Calculated properties

Calculations on rhombohedral HfZr$_{3}$O$_{8}$ in #166 with PBEsol yield an average volume per atom of 11 Å³ per atom. Calculations on tetragonal CoAgAl$_{2}$ in #123 (-2.4% biaxial strain parallel to (001)) with PET-OMat-S (machine-learned potential) yield a lowest Γ-point phonon frequency excluding acoustic modes (imaginary reported as negative) of 77.49 cm-1.